{"compound": "loss of one O atom from adsorbed CH3O to the Mo(110) surface, leaving CH3* and O*", "method": "harmonic transition-state theory on RPBE//rev-vdW-DF2", "remark": "a stray imaginary mode, so a lower structure may lie near", "log10 of the forward rate constant in s⁻¹ at 200 °C": 2.4, "log10 of the forward rate constant in s⁻¹ at 300 °C": 4.5, "log10 of the forward rate constant in s⁻¹ at 400 °C": 5.9, "log10 of the reverse rate coefficient in s⁻¹ per surface site at 300 °C, for unit coverages of the reacting species": -8.3}
{"compound": "splitting of molecularly adsorbed Br2 into 2 Br adatoms on the Si-terminated (112) facet of tetragonal-phase MoSi2", "method": "harmonic transition-state theory on rev-vdW-DF2", "remark": "this method missed its lab check on barriers; the path may rise further; only an estimate, as no saddle converged", "log10 of the forward rate constant in s⁻¹ at 200 °C": 12.0, "log10 of the forward rate constant in s⁻¹ at 300 °C": 12.1, "log10 of the forward rate constant in s⁻¹ at 400 °C": 12.1, "log10 of the reverse rate coefficient in s⁻¹ per surface site at 300 °C, for unit coverages of the reacting species": -10.5, "log10 of the probability of reaction per surface impingement from the gas at 300 °C": 0.0}
{"compound": "elementary step AlI2* + CuI* → AlI3* + Cu* on Al-terminated θ-CuAl2(001)", "method": "harmonic transition-state theory on optB88-vdW//rev-vdW-DF2", "remark": "the same calculation in rev-vdW-DF2 missed its lab check on barriers; the saddle is only one stage's, and another may be higher; DFT didn't follow the whole path", "200 °C forward rate constant per site at unit coverages, log10(k/s⁻¹)": 6.7, "300 °C forward rate constant per site at unit coverages, log10(k/s⁻¹)": 7.7, "400 °C forward rate constant per site at unit coverages, log10(k/s⁻¹)": 8.3}
{"compound": "decomposition of adsorbed C2H5 to adsorbed CH3 and adsorbed CH2 on Ni/Si-terminated NiSi(111)", "method": "harmonic transition-state theory on RPBE//rev-vdW-DF2", "log10 of the forward rate constant in s⁻¹ at 200 °C": -11.5, "log10 of the forward rate constant in s⁻¹ at 300 °C": -7.3, "log10 of the forward rate constant in s⁻¹ at 400 °C": -4.3, "log10 of the reverse rate coefficient in s⁻¹ per surface site at 300 °C, for unit coverages of the reacting species": -9.7}
{"compound": "BN_ads → B_ads + N_ads on the (111) surface of iridium", "method": "harmonic transition-state theory on RPBE//rev-vdW-DF2", "log10 of the forward rate constant in s⁻¹ at 200 °C": 1.7, "log10 of the forward rate constant in s⁻¹ at 300 °C": 3.7, "log10 of the forward rate constant in s⁻¹ at 400 °C": 5.0, "log10 of the reverse rate coefficient in s⁻¹ per surface site at 300 °C, for unit coverages of the reacting species": 0.9}
{"compound": "the reaction SiH3SiH2SiH2* → SiH2SiH2* + SiH3* on Si-terminated TiSi(210) (axes b < c < a)", "method": "harmonic transition-state theory on rev-vdW-DF2", "remark": "this method missed its lab check on barriers; an adsorbate has partly split", "log10 of the forward rate constant in s⁻¹ at 200 °C": 7.0, "log10 of the forward rate constant in s⁻¹ at 300 °C": 8.0, "log10 of the forward rate constant in s⁻¹ at 400 °C": 8.8}
{"compound": "breakdown of CH3OH* into CH3* and OH* on an Rh(111) surface carrying a preadsorbed Cl layer of 6.0 atoms per nm²", "system": "in-plane cell area 1.01 nm²", "method": "harmonic transition-state theory on optB88-vdW//rev-vdW-DF2", "remark": "the same calculation in rev-vdW-DF2 missed its lab check on clean surfaces' barriers", "log10 of the forward rate constant in s⁻¹ at 200 °C": -6.5, "log10 of the forward rate constant in s⁻¹ at 300 °C": -3.2, "log10 of the forward rate constant in s⁻¹ at 400 °C": -1.0, "log10 of the reverse rate coefficient in s⁻¹ per surface site at 300 °C, for unit coverages of the reacting species": -1.5, "log10 of the reactive sticking probability at 300 °C, assuming no blocking by the layer": -13.0}
{"compound": "the reaction CH3N(CH)CHCH(O)N(CH3)CH3* → CH3N(C)CHCH(O)N(CH3)CH3* + H* on Co(0001)", "method": "harmonic transition-state theory on RPBE//rev-vdW-DF2", "log10 of the forward rate constant in s⁻¹ at 200 °C": 9.1, "log10 of the forward rate constant in s⁻¹ at 300 °C": 9.9, "log10 of the forward rate constant in s⁻¹ at 400 °C": 10.4, "log10 of the reverse rate coefficient in s⁻¹ per surface site at 300 °C, for unit coverages of the reacting species": 7.5}
{"compound": "reaction MoH(Cp)* → Mo(Cp)* + H* on Si-terminated Mo3Si(110)", "method": "harmonic transition-state theory on r²SCAN+rVV10//rev-vdW-DF2", "remark": "the same calculation in rev-vdW-DF2 missed its lab check on barriers", "log10 of the forward rate constant in s⁻¹ at 200 °C": 8.9, "log10 of the forward rate constant in s⁻¹ at 300 °C": 9.7, "log10 of the forward rate constant in s⁻¹ at 400 °C": 10.2, "log10 of the reverse rate coefficient in s⁻¹ per surface site at 300 °C, for unit coverages of the reacting species": 10.7}
{"compound": "the reaction CH3NCH* → CH3NC* + H* on Ru/Si-terminated CsCl-type RuSi(110)", "method": "harmonic transition-state theory on r²SCAN+rVV10//rev-vdW-DF2", "remark": "the same calculation in rev-vdW-DF2 missed its lab check on barriers", "log10 of the forward rate constant in s⁻¹ at 200 °C": 4.5, "log10 of the forward rate constant in s⁻¹ at 300 °C": 6.0, "log10 of the forward rate constant in s⁻¹ at 400 °C": 7.0, "log10 of the reverse rate coefficient in s⁻¹ per surface site at 300 °C, for unit coverages of the reacting species": 3.7}
{"compound": "bond-breaking step that turns adsorbed CH4 into adsorbed CH3 plus hydrogen adatom on Co/Si-terminated CoSi2(110)", "method": "harmonic transition-state theory on rev-vdW-DF2", "remark": "this method missed its lab check on barriers", "log10 of the forward rate constant in s⁻¹ at 200 °C": 1.2, "log10 of the forward rate constant in s⁻¹ at 300 °C": 2.8, "log10 of the forward rate constant in s⁻¹ at 400 °C": 3.9, "log10 of the reverse rate coefficient in s⁻¹ per surface site at 300 °C, for unit coverages of the reacting species": 5.6, "log10 of the probability of reaction per surface impingement from the gas at 300 °C": -8.6}
{"compound": "hydrogen transfer from adsorbed CH4 to the N-terminated ε-TaN(10-11) surface to form adsorbed CH3", "method": "harmonic transition-state theory on optB88-vdW//rev-vdW-DF2", "remark": "the same calculation in rev-vdW-DF2 missed its lab check on barriers", "log10 of the forward rate constant in s⁻¹ at 200 °C": 9.7, "log10 of the forward rate constant in s⁻¹ at 300 °C": 10.1, "log10 of the forward rate constant in s⁻¹ at 400 °C": 10.5, "log10 of the reverse rate coefficient in s⁻¹ per surface site at 300 °C, for unit coverages of the reacting species": 2.4, "log10 of the probability of reaction per surface impingement from the gas at 300 °C": -0.6}
{"compound": "the reaction NH* → H* + N* on Ru(10-11)", "method": "harmonic transition-state theory on optB88-vdW//rev-vdW-DF2", "remark": "the same calculation in rev-vdW-DF2 missed its lab check on barriers", "log10 of the forward rate constant in s⁻¹ at 200 °C": 1.4, "log10 of the forward rate constant in s⁻¹ at 300 °C": 3.5, "log10 of the forward rate constant in s⁻¹ at 400 °C": 5.0, "log10 of the reverse rate coefficient in s⁻¹ per surface site at 300 °C, for unit coverages of the reacting species": 2.4}
{"compound": "the reaction Al(CH3CH(CH2)CH3)F* → Al(CH3CH(CH2)CH3)* + F* on Al-terminated γ-TiAl(110)", "method": "harmonic transition-state theory on RPBE//rev-vdW-DF2", "log10 of the forward rate constant in s⁻¹ at 200 °C": 9.4, "log10 of the forward rate constant in s⁻¹ at 300 °C": 10.0, "log10 of the forward rate constant in s⁻¹ at 400 °C": 10.5, "log10 of the reverse rate coefficient in s⁻¹ per surface site at 300 °C, for unit coverages of the reacting species": 12.6}
{"compound": "loss of one N atom from adsorbed HCN to the surface, forming CH* and N*, on Si-terminated WSi2(112) in the tetragonal phase", "method": "harmonic transition-state theory on r²SCAN+rVV10//rev-vdW-DF2", "remark": "the same calculation in rev-vdW-DF2 missed its lab check on barriers; the surface itself rearranges", "log10 of the forward rate constant in s⁻¹ at 200 °C": 3.2, "log10 of the forward rate constant in s⁻¹ at 300 °C": 5.0, "log10 of the forward rate constant in s⁻¹ at 400 °C": 6.2, "log10 of the reverse rate coefficient in s⁻¹ per surface site at 300 °C, for unit coverages of the reacting species": -4.5, "log10 of the probability of reaction per surface impingement from the gas at 300 °C": 0.0}
{"compound": "bond-breaking step that turns adsorbed CH3CH(CH2)CH3 into adsorbed CH3C(CH2)CH3 plus hydrogen adatom on Al/Ir-terminated IrAl(110)", "method": "harmonic transition-state theory on optB88-vdW//rev-vdW-DF2", "remark": "the same calculation in rev-vdW-DF2 missed its lab check on barriers", "log10 of the forward rate constant in s⁻¹ at 200 °C": 8.6, "log10 of the forward rate constant in s⁻¹ at 300 °C": 9.4, "log10 of the forward rate constant in s⁻¹ at 400 °C": 10.0, "log10 of the reverse rate coefficient in s⁻¹ per surface site at 300 °C, for unit coverages of the reacting species": 4.4}
{"compound": "cleavage of hydrogen from surface-bound SiHCl2, with SiCl2 and H both staying adsorbed, on C54-TiSi2(111) terminated by silicon", "method": "harmonic transition-state theory on RPBE//rev-vdW-DF2", "log10 of the forward rate constant in s⁻¹ at 200 °C": 11.2, "log10 of the forward rate constant in s⁻¹ at 300 °C": 11.6, "log10 of the forward rate constant in s⁻¹ at 400 °C": 11.8, "log10 of the reverse rate coefficient in s⁻¹ per surface site at 300 °C, for unit coverages of the reacting species": 10.6}
{"compound": "the reaction HF* → F* + H* on Si-terminated PtSi(011) (axes b < a < c)", "method": "harmonic transition-state theory on RPBE//rev-vdW-DF2", "log10 of the forward rate constant in s⁻¹ at 200 °C": 7.9, "log10 of the forward rate constant in s⁻¹ at 300 °C": 8.5, "log10 of the forward rate constant in s⁻¹ at 400 °C": 8.9, "log10 of the reverse rate coefficient in s⁻¹ per surface site at 300 °C, for unit coverages of the reacting species": -9.1, "log10 of the probability of reaction per surface impingement from the gas at 300 °C": -5.1}
{"compound": "the reaction Al(CH3)3* → Al(CH3)2* + CH3* on Al-terminated RuAl(100)", "method": "harmonic transition-state theory on r²SCAN+rVV10//rev-vdW-DF2", "remark": "the same calculation in rev-vdW-DF2 missed its lab check on barriers", "log10 of the forward rate constant in s⁻¹ at 200 °C": 1.8, "log10 of the forward rate constant in s⁻¹ at 300 °C": 3.8, "log10 of the forward rate constant in s⁻¹ at 400 °C": 5.3, "log10 of the reverse rate coefficient in s⁻¹ per surface site at 300 °C, for unit coverages of the reacting species": 7.8, "log10 of the probability of reaction per surface impingement from the gas at 300 °C": -0.7}
{"compound": "Co(CH2CHCH2)* → Co* + CH2CHCH2* on the Co/Si-terminated CoSi(100) surface", "method": "harmonic transition-state theory on r²SCAN+rVV10//rev-vdW-DF2", "remark": "the same calculation in rev-vdW-DF2 missed its lab check on barriers; the energy of spin polarization is rev-vdW-DF2's; may be too high, as its change with spin is borrowed; DFT didn't follow the whole path; the slab's lower magnetic state isn't used", "log10 of the forward rate constant in s⁻¹ at 200 °C": -3.2, "log10 of the forward rate constant in s⁻¹ at 300 °C": -0.5, "log10 of the forward rate constant in s⁻¹ at 400 °C": 1.5, "log10 of the reverse rate coefficient in s⁻¹ per surface site at 300 °C, for unit coverages of the reacting species": 6.5}
{"compound": "step Al(N(CH3)2)(CH3)2* → Al(CH3)2* + N(CH3)2* on the Al/Sc-terminated Al3Sc(111) surface", "method": "harmonic transition-state theory on r²SCAN+rVV10//rev-vdW-DF2", "remark": "the same calculation in rev-vdW-DF2 missed its lab check on barriers", "log10 of the forward rate constant in s⁻¹ at 200 °C": 6.8, "log10 of the forward rate constant in s⁻¹ at 300 °C": 7.9, "log10 of the forward rate constant in s⁻¹ at 400 °C": 8.7, "log10 of the reverse rate coefficient in s⁻¹ per surface site at 300 °C, for unit coverages of the reacting species": 8.4, "log10 of the probability of reaction per surface impingement from the gas at 300 °C": 0.0}
{"compound": "W(110) surface reaction step AlH3Cl(s) + WCl4(s) → WHCl4(s) + AlH2Cl(s), with (s) denoting an adsorbed surface species", "method": "harmonic transition-state theory on optB88-vdW//rev-vdW-DF2", "remark": "the same calculation in rev-vdW-DF2 missed its lab check on barriers; only an estimate, as no saddle converged", "200 °C forward rate constant per site at unit coverages, log10(k/s⁻¹)": 4.9, "300 °C forward rate constant per site at unit coverages, log10(k/s⁻¹)": 6.3, "400 °C forward rate constant per site at unit coverages, log10(k/s⁻¹)": 7.3, "log10 of the reverse rate coefficient in s⁻¹ per surface site at 300 °C, for unit coverages of the reacting species": 6.8}
{"compound": "fragmentation of adsorbed SiH3SiH into SiH3 and SiH adspecies on Si-terminated NbSi2(10-12)", "method": "harmonic transition-state theory on optB88-vdW//rev-vdW-DF2", "remark": "the same calculation in rev-vdW-DF2 missed its lab check on barriers", "log10 of the forward rate constant in s⁻¹ at 200 °C": 7.4, "log10 of the forward rate constant in s⁻¹ at 300 °C": 8.3, "log10 of the forward rate constant in s⁻¹ at 400 °C": 8.9, "log10 of the reverse rate coefficient in s⁻¹ per surface site at 300 °C, for unit coverages of the reacting species": 4.1}
{"compound": "the reaction CH3C(CH3)(O)NC(CH3)N* → CH3C(CH3)NC(CH3)N* + O* on Cu(111)", "method": "harmonic transition-state theory on rev-vdW-DF2", "remark": "this method missed its lab check on barriers", "log10 of the forward rate constant in s⁻¹ at 200 °C": 5.1, "log10 of the forward rate constant in s⁻¹ at 300 °C": 6.5, "log10 of the forward rate constant in s⁻¹ at 400 °C": 7.4, "log10 of the reverse rate coefficient in s⁻¹ per surface site at 300 °C, for unit coverages of the reacting species": 6.9}
{"compound": "reaction Hf(N(CH3)2)2(NH)* → Hf(HN(CH3)2)(N(CH3)2)N* on Hf/N-terminated HfN(100)", "method": "harmonic transition-state theory on r²SCAN+rVV10//rev-vdW-DF2", "remark": "the same calculation in rev-vdW-DF2 missed its lab check on barriers; the program warned about an electronic state", "log10 of the forward rate constant in s⁻¹ at 200 °C": -7.2, "log10 of the forward rate constant in s⁻¹ at 300 °C": -3.5, "log10 of the forward rate constant in s⁻¹ at 400 °C": -0.9, "log10(k_−1/s⁻¹), reverse step, T = 300 °C": 8.2}
{"compound": "C–H bond cleavage in adsorbed 1,3-cyclohexadiene to give cyclo[CH2CHCHCHCHCH]* and H* on Ni(111)", "system": "chd: 1,3-cyclohexadiene", "method": "harmonic transition-state theory on optB88-vdW//rev-vdW-DF2", "remark": "the same calculation in rev-vdW-DF2 missed its lab check on barriers", "log10 of the forward rate constant in s⁻¹ at 200 °C": 11.3, "log10 of the forward rate constant in s⁻¹ at 300 °C": 11.6, "log10 of the forward rate constant in s⁻¹ at 400 °C": 11.8, "log10 of the reverse rate coefficient in s⁻¹ per surface site at 300 °C, for unit coverages of the reacting species": 6.6, "log10 of the probability of reaction per surface impingement from the gas at 300 °C": 0.0}
{"compound": "reaction AlH(N(CH3)3)* → Al(N(CH3)3)* + H* on Al-terminated Al3Ti(110)", "method": "harmonic transition-state theory on optB88-vdW//rev-vdW-DF2", "remark": "the same calculation in rev-vdW-DF2 missed its lab check on barriers; the saddle has no imaginary mode on a rigid slab", "log10 of the forward rate constant in s⁻¹ at 200 °C": 7.6, "log10 of the forward rate constant in s⁻¹ at 300 °C": 8.5, "log10 of the forward rate constant in s⁻¹ at 400 °C": 9.1, "log10 of the reverse rate coefficient in s⁻¹ per surface site at 300 °C, for unit coverages of the reacting species": 10.0}
{"compound": "dissociation step MoO2(NH)Br(ad) → MoO2Br(ad) + NH(ad) on β-Mo2N(001) with mixed Mo/N termination", "method": "harmonic transition-state theory on rev-vdW-DF2", "remark": "this method missed its lab check on barriers; the program warned about an electronic state", "log10 of the forward rate constant in s⁻¹ at 200 °C": 1.7, "log10 of the forward rate constant in s⁻¹ at 300 °C": 3.8, "log10 of the forward rate constant in s⁻¹ at 400 °C": 5.3}
{"compound": "bond-breaking step that turns adsorbed AlClF2 into adsorbed AlClF plus fluorine adatom on Al/Co-terminated CoAl(110)", "method": "harmonic transition-state theory on r²SCAN+rVV10//rev-vdW-DF2", "remark": "the same calculation in rev-vdW-DF2 missed its lab check on barriers; the slab's lower magnetic state isn't used", "log10 of the forward rate constant in s⁻¹ at 200 °C": 5.0, "log10 of the forward rate constant in s⁻¹ at 300 °C": 6.4, "log10 of the forward rate constant in s⁻¹ at 400 °C": 7.4, "log10 of the reverse rate coefficient in s⁻¹ per surface site at 300 °C, for unit coverages of the reacting species": 10.2, "log10 of the probability of reaction per surface impingement from the gas at 300 °C": 0.0}
{"compound": "the reaction AlBrCl3* → AlBrCl2* + Cl* on Al-terminated Al3Ta(110)", "method": "harmonic transition-state theory on rev-vdW-DF2", "remark": "this method missed its lab check on barriers", "log10 of the forward rate constant in s⁻¹ at 200 °C": 12.0, "log10 of the forward rate constant in s⁻¹ at 300 °C": 12.1, "log10 of the forward rate constant in s⁻¹ at 400 °C": 12.1, "log10 of the reverse rate coefficient in s⁻¹ per surface site at 300 °C, for unit coverages of the reacting species": 10.1}
{"compound": "reaction IrCp(CO)2* + H* → Ir(CO)2* + CpH* on Si-terminated IrSi(011) (axes b < a < c)", "method": "harmonic transition-state theory on r²SCAN+rVV10//rev-vdW-DF2", "remark": "the same calculation in rev-vdW-DF2 missed its lab check on barriers; the saddle is only one stage's, and another may be higher; DFT didn't follow the whole path; an earlier saddle may be higher", "200 °C forward rate constant per site at unit coverages, log10(k/s⁻¹)": -2.6, "300 °C forward rate constant per site at unit coverages, log10(k/s⁻¹)": 0.0, "400 °C forward rate constant per site at unit coverages, log10(k/s⁻¹)": 1.9, "log10 of the reverse rate coefficient in s⁻¹ per surface site at 300 °C, for unit coverages of the reacting species": -11.3}
{"compound": "reaction TaH3Cp2* + H* → TaH2Cp2* + H2* on Si-terminated TaSi2(10-12)", "method": "harmonic transition-state theory on r²SCAN+rVV10//rev-vdW-DF2", "remark": "the same calculation in rev-vdW-DF2 missed its lab check on barriers", "200 °C forward rate constant per site at unit coverages, log10(k/s⁻¹)": 2.0, "300 °C forward rate constant per site at unit coverages, log10(k/s⁻¹)": 3.9, "400 °C forward rate constant per site at unit coverages, log10(k/s⁻¹)": 5.2, "log10 of the reverse rate coefficient in s⁻¹ per surface site at 300 °C, for unit coverages of the reacting species": -1.2}